Calculated properties

- isolated system of one neutral cobalt atom and one neutral osmium atom, lowest state found, E_int/V_nn, with V_nn the nuclear repulsion energy: scalar-relativistic r2SCAN (remark: not checked against measurements; r2SCAN's free Co atom has a configuration that isn't the lowest in CCSD(T); lacks spin-orbit coupling, which matters here) Coulomb screening factor for atoms 1.6 Å apart 0.000149, Coulomb screening factor for atoms 1.8 Å apart -9.62e-05, Coulomb screening factor for atoms 2 Å apart -0.000189
- otherwise unpassivated Si(001)-(2×1) with Ge in the topmost layer, reaction GeH2* → GeH* + H* (decomposition of an adsorbed fragment; the group's H moves to a surface Ge atom that is two bonds from its site) bridging the two atoms of one dimer (Ge and Ge), slab model with a 2.36 nm² lateral cell: RPBE//r2SCAN+rVV10 (remark: not checked against measurements; a state with two lone dangling bonds may have a lower, spin-polarized form) ΔE_rxn 0.00 eV
- SiHCl3 adsorbed on β-Si3N4(0001) with 6.0 F and 6.0 NH per nm², coverage 0.67 per nm², intact: RPBE-D3//r2SCAN+rVV10 (remark: not checked against measurements) E_ads (negative for stable adsorption) -0.38 eV
- a-InGaZnO4 cooled at a rate of 3 × 10¹² K/s, O atom (bonded to 1 In, 1 Ga and 1 Zn; 3.21 Å from the defect) at an O vacancy (charge 0; the missing O was bonded to 1 Ga and 2 Zn; nearest metals Zn at 1.5 Å, Ga at 1.7 Å, Zn at 1.9 Å, Zn at 3.2 Å and Zn at 3.5 Å): r2SCAN meta-GGA (remark: not checked against measurements; a learned potential made the glass; with the core hole its sign may differ) initial-state O 1s core-level binding energy shift relative to the O average in the defect-free film -0.70 eV, initial-state O 1s core-level shift (CLS) from the same atom's binding energy in the pristine structure -0.09 eV
- alpha-quartz SiO2 [P3221], C on Si's site next to interstitial Cu, in its lowest form at each charge: DD-r2SCAN (remark: not checked against measurements) P_min (q = +1, E_F at VBM), lowest principal value of the elastic dipole tensor P_ij (P > 0 for expansion) -9.5 eV, intermediate principal component of the defect elastic dipole in charge state +1, Fermi energy at the valence-band maximum, positive for a defect that expands the host -6.5 eV, most positive principal value of the elastic dipole tensor for charge state +1, Fermi level pinned at the VBM (positive for an expansive defect) -1.4 eV
- alpha-Al2O3 [R-3c], Ni on Al's site, charge +1: HSE06 hybrid DFT nickel–oxygen distance for the 3 closest oxygen neighbors 1.87 Å, Ni–O stretching force constant for the 3 nearest O neighbors 8.9 eV/Å², nickel–oxygen separation for the 4th to 6th closest neighbouring oxygen atoms 1.88 Å, radial spring constant between nickel and the 4th to 6th closest oxygen atoms 8.0 eV/Å²
- rutile TiO2 with 1 Hf for Ti in 16 formula units, stress-free, space group Fmmm, the ideal rutile cell's axes a ≤ b: r2SCAN+rVV10 (remark: not checked against measurements) length of lattice vector a 4.599 Å, b-axis lattice constant 4.599 Å, cell parameter along the c axis 2.969 Å, formula unit volume V_fu 31.39 Å³, maximum angular distortion of the unit cell from 90° 0.1 deg
- BaF2(111) slab, reaction Ba* + F* + CH4(g) → Ba(CH3)* + HF(g) at a top Ba atom (originally bonded to 7 F), periodic surface cell, 1.48 nm² in area: ωB97M-V//r2SCAN+rVV10 (remark: not checked against measurements) reaction energy for uptake of the ligand 3.10 eV
- MoO(OH)I2 + H → MoOI2 + H2O reaction with all species adsorbed on Mo(110): optB88-vdW//rev-vdW-DF2 (remark: this method puts whole depositions too far uphill) ΔE of reaction with adsorbates at infinite separation 1.22 eV
- the aqueous conversion of [Co(C10H12N2O8)(H2O)]²⁻ (capped trigonal prismatic, quartet, ligand bound by 2 amine N and 4 carboxyl O) to [Co(C10H12N2O8)]²⁻ (octahedral, quartet, ligand bound by 2 amine N and 4 carboxyl O), balanced by liquid water; ligand, in any protonation state: ethylenediaminetetraacetate: ωB97M-V/SMD//B3LYP-D4 with no outer waters (remark: not checked against measurements) standard Gibbs energy change at 25 °C -10.0 kJ/mol
- an isolated pair of neutral I and Ir atoms, lowest electronic state found, relative to the separate atoms: scalar-relativistic r2SCAN (remark: not checked against measurements) interaction potential at an internuclear distance of 0.4 Å 8706.5 eV, interaction potential at an internuclear distance of 0.45 Å 6053.9 eV, interaction potential at an internuclear distance of 0.5 Å 4361.0 eV, interaction potential at an internuclear distance of 0.6 Å 2429.8 eV, interaction potential at an internuclear distance of 0.7 Å 1401.8 eV, interaction potential at an internuclear distance of 0.8 Å 831.7 eV
- isolated Ru adatom on an (10-12)-oriented hcp Ru surface, in a larger cell of 128 sites, ideal cut, lowest-energy termination: r2SCAN meta-GGA (remark: this method missed its lab check; uses lower magnetic states in which it wasn't relaxed; may include the magnetism of the slab's underside) E_m (∥ [010]) 0.89 eV, diffusion barrier E_m perpendicular to [010] 1.78 eV
- CF2C(O)O* on Ir(111): RPBE//rev-vdW-DF2 (remark: the same calculation in rev-vdW-DF2 missed its lab check) formation energy ΔE_f with respect to gaseous H2O, CH4, HF and H2 5.70 eV
- HfO2 [No. 14], (100) facet, baddeleyite structure, axes a < b < c, β = 100°, 20.2 Å slab, relaxed in the 1×1 cell, cut between atomic planes 0.72 Å apart, with O outermost on both sides, for the O atom 2.46 Å below the outermost atom: r2SCAN meta-GGA out-of-plane displacement Δz from the bulk site (positive outward) -0.10 Å, displacement parallel to the surface from the ideal bulk site 0.04 Å, Bader charge -1.33 e, d_min(O-Hf) 2.09 Å
- amorphous HfO2 on amorphous InGaZn4O7, model's 7 O atoms bonded to three Zn and one Ga in the amorphous InGaZn4O7 in a stack: PBEsol on HSE06 geometries (remark: atoms' shifts narrowly missed their lab check; one small model of the interface) mean initial-state O 1s core-level shift (CLS), referenced to the average BE inside the a-InGaZn4O7 0.12 eV, min ΔE_B(O 1s, initial state) relative to the amorphous InGaZn4O7 interior mean -0.26 eV, maximum initial-state O 1s binding energy minus the corresponding average inside the amorphous InGaZn4O7 0.30 eV
- clean Pt(111), one impact of a neutral 4 eV Xe atom, 45° off normal, 0 K slab, initial line of flight 1.40 and 1.12 Å from two outermost-layer Pt atoms: r2SCAN molecular dynamics (remark: one trajectory, not a mean) final KE of the retained atoms (t = 509 fs) 0.48 eV, rise in the system's potential energy when the run ends at 509 fs 0.66 eV, E_diss (damping into the surrounding solid, end of the 509 fs run) 0.45 eV
- an extra Ru atom in amorphous MgSiO3, charge +1, mean over cells: r2SCAN meta-GGA (remark: a learned potential made the glass) Bader net charge q_B of Ru at the initial site of the migration path 0.69 e, total magnetisation at the starting point of the migration path 3 μB, minimum Ru–neighbour separation at the beginning of the migration path 2.10 Å, lattice strain energy of the amorphous network before the migration jump 0.75 eV
- clean (110)-oriented RuAl surface, surface Ru atom (bonded to 6 Al and 4 Ru, and to O of the adsorbate; 0.1 Å above the adsorbate-free surface's top heavy atom; one of 2 alike) beside reacted W(CO)6 (split into C4O4W (on Al and Ru) and 2 × CO (on Ru)), adsorbed at a surface density of 1.00 × 10¹⁴ per cm²: PBEsol ΔSCF on r2SCAN+rVV10 geometries (remark: its lab check passed, but had no case like this; other products may be lower) Ru 3d5/2 binding energy shift relative to the substrate peak 0.00 eV
- amorphous In-Ga oxide (In:Ga = 1:5), In atom (with a share of the trapped electrons; neighbours O at 2.18, 2.18, 2.45 and 2.53 Å; nearest metal Ga at 2.67 Å; 3.57 Å from the defect) at interstitial H (charge -1; as a hydroxyl; nearest metals Ga at 2.5 Å, Ga at 2.5 Å, Ga at 2.7 Å, Ga at 3.0 Å and Ga at 3.1 Å): r2SCAN ΔSCF (remark: not checked against measurements; a learned potential made the glass; metals trap two of the electrons, and in HSE06 such forms are almost never as stable as charge +1; includes a lasting rearrangement of the glass; without the cell's charged background, about 0.2 eV higher per unit of positive charge) In 3d core-level binding energy shift relative to the In average in the defect-free film -0.54 eV
- clean W(110), reaction Mo(NtBu)2(NMe2)2 → C12H29MoN4* + H* (by C-H scission; Mo(NtBu)2(NMe2)2 = bis(tert-butylimido)bis(dimethylamido)molybdenum), 1.48 nm² of surface per supercell: r2SCAN+rVV10 C–H separation at the saddle point for the bond that breaks 1.54 Å, lower bound on the imaginary frequency of the transition state 929 cm^-1, ZPE correction to E_TS (reference: separated reactants) -0.16 eV
- adsorbed CO on Si(111):H with every surface Si site bearing one H, molecularly adsorbed at 0.87 per nm²: RPA@PBEsol//r2SCAN+rVV10 (remark: not checked against measurements) E_ads (negative for stable adsorption) -0.04 eV
- gas-phase reaction Al(N(CH3)2)2I → Al(N(CH3)2)(CH3N)I + CH3: optB88-vdW//PBE0-D3(BJ) (remark: not checked against measurements) enthalpy of reaction at 298 K 345.5 kJ/mol
- CCHCHCHC + O → CCHCHCC + OH reaction with all species adsorbed on Rh(211): harmonic transition-state theory on optB88-vdW//rev-vdW-DF2 (remark: the same calculation in rev-vdW-DF2 missed its lab check on barriers) log10 of the site-normalized forward rate constant in s⁻¹ at unit coverages, 200 °C -3.3, log10 of the site-normalized forward rate constant in s⁻¹ at unit coverages, 300 °C -0.5, log10 of the site-normalized forward rate constant in s⁻¹ at unit coverages, 400 °C 1.5, log₁₀(k_−1/s⁻¹), reverse step, per site with θ = 1 for each reacting adsorbate, T = 300 °C 2.3
- amorphous Ga2O3, O atom (bonded to 3 Ga; 3.99 Å from the defect) at an O vacancy (charge 0; the missing O was bonded to 3 Ga; nearest metals Ga at 1.6 Å, Ga at 1.6 Å, Ga at 1.9 Å, Ga at 3.4 Å and Ga at 3.5 Å): LAK on r2SCAN geometries (remark: such values missed their lab check; a learned potential made the glass; the sign means little, as η is near 1) electric quadrupole coupling constant C_Q of the O-17 nucleus 2.64 MHz
- monoclinic ZrO2 [P21/c], vacancy of O, on the O site with 4 Zr neighbours at a mean 2.21 Å, net spin 0 μB at charge 0 and 1 μB at charge -1: HISS (remark: such values missed their lab check) Franck–Condon shift d_FC in charge state 0, from the geometry of charge state -1 0.78 eV, S (q = 0, from the q = -1 geometry) 16, ħΩ (charge 0, 0/-1 configuration coordinate) 39 meV, ħΩ (charge -1, 0/-1 configuration coordinate) 38 meV
- In,Nb-codoped polar orthorhombic ZrO2 (Pca2₁) with 3.12% In and 3.12% Nb on the cation sites, zero stress, single Zr30InNbO64 SQS, homogeneous polarization switching via the tetragonal phase: r2SCAN+rVV10 (remark: not checked against measurements) polarization reversal barrier 39.4 meV per formula unit, ΔE(reversed − initial), same dopant site occupancy -0.8 meV per formula unit, spontaneous polarization P_s (half the switched charge along c) 53.5 μC/cm²
- S_Si at the (103)[010] symmetric tilt grain boundary in C11b WSi2, ground-state solute position, one solute per 1.00 nm² of boundary: r2SCAN meta-GGA minimum S-W distance from the solute 2.49 Å, minimum S-Si distance from the solute 2.54 Å, Bader charge of solute S -0.91 e, Voronoi polyhedral volume of the S solute atom 13.8 Å³
- fluorinated anatase TiO2(101) at 10.3 F/nm², ligand transfer F* + SiCl2(CH3)2 → Cl* + SiFCl(CH3)2, which hands Cl to a top Ti atom (originally bonded to 4 O and 2 F), periodic surface cell, 1.16 nm² in area: transition-state theory on rev-vdW-DF2//r2SCAN+rVV10 (remark: r2SCAN+rVV10 missed its lab check on barriers) log10 of the rate per empty site in s⁻¹ for gas-phase reactant at 1 Torr crossing the barrier at 150 °C -12.0, log10 of the rate per empty site in s⁻¹ for gas-phase reactant at 1 Torr crossing the barrier at 250 °C -9.7, log10 of the rate per empty site in s⁻¹ for gas-phase reactant at 1 Torr crossing the barrier at 350 °C -8.0, log10 k (k in s⁻¹) at 150 °C, starting from the adsorbed state -3.2, log10 k (k in s⁻¹) at 250 °C, starting from the adsorbed state -0.4, log10 k (k in s⁻¹) at 350 °C, starting from the adsorbed state 1.6
- polar orthorhombic (Pca21) HfO2 with Ca on 3.12% of the cation sites and compensating vacancies on 1.56% of the O sites, (001) film at -3% biaxial strain, one quasi-random Hf31CaO63 cell, uniform polarization reversal with the polar and spacer layers swapping roles: r2SCAN meta-GGA (remark: not checked against measurements) polarization reversal barrier 84.0 meV per formula unit, ΔE(reversed − initial), same dopant site occupancy 26.3 meV per formula unit, spontaneous polarization P_s (half the switched charge along c) 57.3 μC/cm²
- the gas-phase dissociative electron attachment e⁻ + SiFCl2I → SiFCl2 + I⁻: PBE0-D3(BJ)//ωB97X-D3(BJ) (remark: not checked against measurements) thermodynamic energy threshold E_thr at 0 K 0.19 eV
- La3Pt4Zn4 [No. 71], structure optimized with r2SCAN, axes chosen so that c > b > a: r2SCAN + Boltzmann transport with a constant relaxation time (remark: this method missed its lab check on Hall coefficients for a constant mean free path; the mean Hall coefficient's sign depends on the scattering that is assumed; so anisotropic that a polycrystal's value can lie far from the mean) weak-field ordinary Hall coefficient at 295 K with the magnetic field along the a axis 5.48 ×10⁻¹⁰ m³/C, low-field Hall coefficient R_0 for H ∥ b at T = 295 K -0.509 ×10⁻¹⁰ m³/C, 295 K low-field ordinary Hall coefficient (B along c, electrons negative, holes positive) -0.388 ×10⁻¹⁰ m³/C, directionally averaged low-field Hall coefficient R_0 at T = 295 K 1.53 ×10⁻¹⁰ m³/C
- a 4-layer stack of WSe2 in AbA BaB AbA BaB stacking, sites lettered from the bottom, anions in capitals: DFT-LDA (remark: not checked against measurements) distance between neighboring atomic planes at the interface of layers 1 and 2 from the bottom 3.068 Å, distance between neighboring atomic planes at the interface of layers 2 and 3 from the bottom 3.076 Å, distance between neighboring atomic planes at the interface of layers 3 and 4 from the bottom 3.068 Å